vapor-phase conversion of RuCl2(CO)2 into RuH(CH3)Cl2(CO)2 via CH4 oxidative addition by CCSD(T)//ωB97X-D3(BJ) (remark: the same calculation in ωB97M-V missed its lab check on activation energies; a lower saddle may exist; its basis overbinds saddles with such heavy atoms, so the barrier is probably too low) => transition-state enthalpy at 298 K (relative to the separated reactants, singlet path, step 2 of 2) 107.8 kJ/mol
fluorinated monoclinic HfO2(-111), with 18.3 F per nm², C atom (bonded to H, O and 2 C) of intact adsorbed AlMe2(OiPr), coverage 0.76 per nm² by r²SCAN on r²SCAN+rVV10 geometries (remark: the surface is metastable, as it has a lower form; a bond of the surface opens) => Bader charge of C (ground state) 0.43 e, Bader charge of C (with the core hole, counting its charge) -0.61 e, adsorbate's gain of Bader electrons with the core hole (which overstates the charge transfer) 0.13
tetragonal Al3Ti (space group I4/mmm, no. 139), free-standing [110] nanowire (d = 0.94 nm), D022 structure, 24 atoms per repeat, as Al18Ti6 by r²SCAN (remark: magnetic here, unlike the bulk, perhaps spuriously; another spin state competes) => largest atomic magnetic moment 1.20 μB, lowest atomic magnetic moment (negative if opposed to the largest) -0.01 μB, net sum of the atomic magnetic moments (per 24-atom cell) 5.03 μB
amorphous In-Ga-Zn oxide (In:Ga:Zn = 1:3:2), Ga atom (with a share of the trapped electrons; neighbours O at 1.81, 1.93 and 1.99 Å; nearest metal Ga at 2.66 Å; 1.48 Å from the defect) at an O vacancy (charge 0; the missing O was bonded to 2 Ga and 1 Zn; nearest metals Ga at 1.5 Å, Ga at 1.5 Å, Zn at 2.0 Å, Ga at 2.9 Å and Zn at 3.5 Å) by r²SCAN ΔSCF (remark: not checked against measurements; a learned potential made the glass) => core-level Ga 2p binding-energy shift (relative to its element's mean in the defect-free film) -0.02 eV
reaction Mo(NH2)Cp2* + H* → Mo(NH2)(Cp)* + CpH* on Mo/N-terminated β-Mo2N(001) by r²SCAN+rVV10//rev-vdW-DF2 (remark: the same calculation in rev-vdW-DF2 missed its lab check; an adsorbate's ring lies on the surface, and has nearly left its metal; only an estimate, as no saddle converged) => activation barrier from the separately adsorbed reactants 1.92 eV
S-doped BP (F-43m, 6.7×10²⁰ cm⁻³, 1.56% of P sites substituted), periodic array of neutral dopants, at the undoped r2SCAN lattice, no spin-orbit coupling by LAK on r²SCAN geometries (remark: not checked against measurements) => number of free electrons per dopant 1
GaN (P63mc) with Ca on 2.78% of the Ga sites (1.2×10²¹ cm⁻³), periodic array of neutral dopants, at the undoped r2SCAN lattice, site symmetry 3m by r²SCAN (remark: not checked against measurements) => mean nearest-neighbor distance of Ca 2.220 Å, shortest nearest-neighbor distance of Ca 2.213 Å, longest nearest-neighbor distance of Ca 2.240 Å, displacement of Ca from the lattice site 0.10 Å, magnetic moment per dopant 1 μB, mean nearest-neighbor distance of the replaced atom in the undoped host 1.948 Å
Si, (Pt_Si–Al_Si) defect complex, net spin 0 μB at charge +1 and 1 μB at charge 0 by HSE => transition level above valence band (+1/0) 0.34 eV, transition level below conduction band (+1/0) 0.80 eV
a-In–Ga–Zn–O with cation ratio In:Ga:Zn = 3:2:1, Ga atom (bonded to 4 O; to 5 O without the defect; 2.36 Å from the defect) at an O vacancy holding two H (charge +2; as one H on metal and a hydroxyl; the missing O was bonded to 3 In and 1 Ga; nearest metals In at 2.1 Å, In at 2.2 Å, Ga at 2.4 Å, In at 2.4 Å and Ga at 3.7 Å) by LAK on r²SCAN geometries (remark: such values missed their lab check; a learned potential made the glass) => quadrupole coupling C_Q of ⁷¹Ga 17.7 MHz
a-In–Ga–Zn–O with cation ratio In:Ga:Zn = 4:1:1, O atom (of those within 4 Å) whose 1s level changes most at an O vacancy (charge 0) by LAK on r²SCAN geometries (remark: such values missed their lab check; a learned potential made the glass; some sites may ionize in a larger cell; some sites aren't minima in HSE06; some sites include a lasting rearrangement of the glass) => size of the quadrupole coupling C_Q of ¹⁷O (mean over 25 sites) 3.34 MHz, size of the quadrupole coupling C_Q of ¹⁷O (lowest of 25 sites) 0.99 MHz, size of the quadrupole coupling C_Q of ¹⁷O (highest of 25 sites) 5.57 MHz, scatter (1σ) of the size of the quadrupole coupling C_Q of ¹⁷O (over 25 sites) 1.32 MHz, size of the quadrupole coupling C_Q of ¹⁷O (mean over the 4 sites where it's bonded to 2 In and 1 Ga) 4.12 MHz, size of the quadrupole coupling C_Q of ¹⁷O (mean over the 3 sites where it's bonded to 2 In and 1 Zn) 4.80 MHz
amorphous SiOC (9 at.% C, no H, modeled as Si42C10O64), reaction Si-C + H2S → Si-SH + H-C of one molecule with one Si-C bond, at one 1.93 Å bond picked as typical, with the attacked Si bonded to 2 O and 2 C, and the leaving C to 4 Si at angles of 108°, 111° and 127° to the bond, with the molecule beside it, before it reacts by r²SCAN+rVV10 (remark: the glass is a bond-switching model) => Bader charge of the attacked Si 3.00 e, Bader charge of the leaving C -2.74 e, Bader charge of the molecule's S 0.07 e, Bader charge of the transferred H -0.02 e
amorphous InGaO_x (In/Ga = 3/1), In atom (with a share of the trapped electrons; neighbours O at 2.13, 2.20, 2.22 and 2.37 Å; nearest metal In at 2.88 Å; 4.44 Å from the defect) at interstitial H (charge -1; as a hydroxyl; nearest metals In at 2.5 Å, Ga at 2.7 Å, In at 2.8 Å, In at 2.8 Å and In at 3.1 Å) by r²SCAN (remark: a learned potential made the glass; metals trap two of the electrons, and in HSE06 such forms are almost never as stable as charge +1) => gain of s electrons in the atom's sphere (relative to the same atom without the defect) 0.11
bare Rh(111), band of the symmetric Rh-O stretch of O bonded to C and three Rh (mixed with the skeletal bend at Rh bonded to O and 9 Rh; one mode per cell) at the reacting site before the step OMe* + H* → MeOH (earlier: MeOH dissociates at a bond to H), 1.0 nm² cell by r²SCAN+rVV10 (remark: not checked against measurements) => infrared intensity (per cell, field normal to the surface) 1.0 km/mol
bixbyite In2O3, Mn_In, on the In site with 6 O neighbours at a mean 2.19 Å, net spin 3 μB at charge +1 and 4 μB at charge 0, in a metastable form at charge +1 by HISS (remark: this method missed its lab check) => transition level above valence band (+1/0) 1.54 eV, transition level below conduction band (+1/0) 2.00 eV
In-O bond breaking by H2O in the water-solvated In(OH)2(H2O)-OIn(OH)2(H2O) cluster model of In2O3, 3 further explicit waters, in pure water, hydrolysis by LC-ωPBE-D3(BJ)/SMD//B3LYP-D4 (remark: this method missed its lab check; includes the metal's uptake of water; the metal may hold too few waters; forms with a further bridge, which can be much lower, were left out) => Gibbs energy of the reactant complex relative to the separated reactants (25 °C) -44.6 kJ/mol, Gibbs energy of the transition state relative to the separated reactants (In-O breaks, 25 °C) -15.5 kJ/mol, Gibbs energy of the product complex relative to the separated reactants (25 °C) -23.1 kJ/mol
cubic ScAl (space group Pm-3m, no. 221), free-standing [110] nanowire (d = 1.01 nm), 20 atoms per repeat, as Al10Sc10, 300 K, current along the wire by RPBE on rescaled r²SCAN geometries (remark: not checked against measurements; very sensitive to the Fermi level) => ballistic conductance (Fermi level shifted by -0.2 eV) 2.28 G₀, ballistic conductance (Fermi level shifted by -0.1 eV) 2.88 G₀, ballistic conductance (Fermi level shifted by +0.1 eV) 2.96 G₀, ballistic conductance (Fermi level shifted by +0.2 eV) 3.38 G₀
GaAl3P4 (space group P-43m), Sn on Ga's site, an ordered alloy, with the pure elements as reservoirs by HSE (remark: not checked against measurements) => formation energy with Fermi level in mid gap 1.01 eV, most stable charge with Fermi level in mid gap 1 e, formation energy with Fermi level at valence band top (charge +1) -0.14 eV
CoCp2 adsorbed on Co/Si-terminated CoSi(100) precovered with 3.8 I per nm², 1.56 nm² cell by rev-vdW-DF2 (remark: the search may have missed a lower arrangement of the layer) => shortest bond from adsorbate C to surface Co 2.21 Å, longest Co-C bond length within the adsorbate 2.10 Å, longest C-C bond length within the adsorbate 1.47 Å
AlAs, (O_As–Be_Al) defect complex, charge 0, C3v symmetry by r²SCAN => mean distance from O to 3 Al neighbours (for the defect's O, 64-site cell, one k-point) 1.930 Å, mean distance from Be to 3 As neighbours (for the defect's Be, 64-site cell, one k-point) 2.216 Å, net spin moment 0 μB
amorphous InZnO_x (In/Zn = 5/1), O atom (bonded to 4 In at 2.14 to 2.26 Å), defect-free, quenched sample 6 by HSE06 on r²SCAN geometries (remark: such values missed their lab check; a learned potential made the glass) => quadrupole coupling C_Q of ¹⁷O 2.73 MHz
CH3 adsorbed on (110)-oriented, Al/Ir-terminated IrAl after prior adsorption of 7.8 Cl atoms per nm², 1.02 nm² cell by rev-vdW-DF2 (remark: the layer rearranges into a higher form than its reference, and a lower one may exist) => net Bader charge on the adsorbate -0.13 e, work function change on adsorption 0.40 eV, highest harmonic wavenumber of the adsorbate 3076 cm-1
Ge(111), with one H on each top Ge atom, etch step (*Ge)Ge(OH)3 + HCl(g) → *GeH + GeCl(OH)3(g) (HCl breaking the last Ge-Ge back bond), 1.25 nm² cell by r²SCAN+rVV10 (remark: its k-points omit Γ, so the gap may be too wide) => highest occupied level of the slab (before the step, relative to vacuum) -4.81 eV, lowest unoccupied level of the slab (before the step, relative to vacuum) -3.32 eV, highest occupied level of the slab (after the step, with any gaseous product gone, relative to vacuum) -4.69 eV
cubic W (space group Im-3m, no. 229), W-site Co at an edge dislocation with b ∥ ⟨100⟩, Burgers vector ⟨100⟩, line along ⟨011⟩, glide plane (011), one defect per 8.9 Å of line by GGA-PBEsol => distance from Co to its nearest atom (in the bulk) 2.71 Å, Löwdin charge of Co (in the bulk) 0.50 e, Hirshfeld moment of Co (in the bulk) 1.41 μB
SiO2/Si0.5Ge0.5(001) system with the in-plane lattice parameter fixed to that of Si, interstitial H (charge 0; spin moment 1 μB; 1.8 Å into the amorphous SiO2 from the interface; nearest its centre are H at 0.0 Å, Si at 1.5 Å and O at 2.5 Å) in a stack by PBEsol on HSE06 geometries (remark: atoms' shifts narrowly missed their lab check; one small model of the interface; the alloy is an ordered stand-in) => initial-state O 1s binding-energy shift caused by the defect (one atom 2.9 Å from the defect's centre) 0.06 eV, initial-state Si 2p binding-energy shift caused by the defect (one atom 3.0 Å from the defect's centre) 0.13 eV, initial-state Si 2p binding-energy shift caused by the defect (one atom 3.2 Å from the defect's centre) -0.12 eV, initial-state Si 2p binding-energy shift caused by the defect (one atom 3.4 Å from the defect's centre) 0.04 eV, initial-state O 1s binding-energy shift caused by the defect (mean over 2 atoms 3.5 Å from the defect's centre) 0.03 eV, initial-state Si 2p binding-energy shift caused by the defect (one atom 3.7 Å from the defect's centre) 0.03 eV
Si diffusion along the Σ11 (332)[1-10] symmetric tilt grain boundary in bcc Mo by GGA-PBEsol (remark: the same calculation in r2SCAN missed its lab check) => activation energy including any defect formation (along [1-10]) 3.04 eV, activation energy including any defect formation (along [11-3]) 2.55 eV, activation energy in the easiest direction minus the bulk's -1.52 eV, activation energy in the easiest direction minus the bulk's, plus the segregation energy -2.03 eV
Pd2Al3 (space group P-3m1), free-standing 0.8 nm thick (10-10) film, 7 atomic layers, both faces Al-terminated by PBEsol on rescaled r²SCAN geometries => density of states at the Fermi level 0.244 states/(eV atom)
zinc blende ZnO with Na on 8.33% of the cation sites and compensating vacancies on 4.17% of the O sites, stress-free, one quasi-random Zn44Na4O46 cell by r²SCAN+rVV10 => mean Bader charge of Zn 1.27 e, mean Bader charge of Na 0.86 e, mean Bader charge of O -1.29 e
clean AlN(10-10), surface Al atom (bonded to 3 N, and to C of the adsorbate; 0.1 Å above the adsorbate-free surface's top heavy atom) beside reacted AlEt3 (split into C4H10Al (on Al and N) and C2H5 (on Al)), coverage 1.08 per nm² by PBEsol ΔSCF on r²SCAN+rVV10 geometries (remark: its lab check passed, but had no case like this; its calibration, in a metal, may not carry over; other products may be lower) => core-level Al 2p3/2 binding energy (from the vacuum level of the adsorbate-free surface, calibrated to one measured line) 77.45 eV
HfO2 (polar orthorhombic, No. 29) doped with Ba and Nb on 6.25% and 12.5% of the cation sites respectively, stress-free, one quasi-random Hf26Nb4Ba2O64 cell, uniform polarization reversal with the polar and spacer layers swapping roles by r²SCAN+rVV10 => mean travel of the anions relative to the cations 0.543 Å, effective charge of an anion over its travel -1.93 e
4H-SiC (space group P63mc, no. 186), Ir_i, 4H polytype, charge +2, spin 1/2, about Cs symmetry, nucleus: C with 4 Si at 1.86 to 2.04 Å and 1 Ir at 2.22 Å, 2.22 Å from the atom with the most spin by r²SCAN on HSE06 geometries (remark: this charge is never the stable one; sensitive to the k-mesh; in a test radical the isotropic part was over 25% off the all-electron value) => isotropic ¹³C hyperfine coupling a 37.4 MHz, axial ¹³C hyperfine coupling b (A∥ = a + 2b) 5.90 MHz
gas-phase Ir(hfac)(CO)2 + CH4 oxidative addition yielding IrH(hfac)(CH3)(CO)2, hfac: hexafluoroacetylacetonate by PW6B95-D3(BJ)//ωB97X-D3(BJ) (remark: the same calculation in ωB97M-V missed its lab check on activation energies) => activation enthalpy at 298 K (from separated reactants, singlet path) 159.3 kJ/mol
Al-doped antipolar Pbca ZrO2 (Al on 12.5% of cation sites, compensating vacancies on 3.12% of O sites) with the dopants filling adjacent cation planes normal to the polar-phase c axis one after another, stress-free, Zr28Al4O62 cell by r²SCAN+rVV10 => mean Bader charge of Al 2.59 e, mean Bader charge of Zr 2.68 e, mean Bader charge of O -1.38 e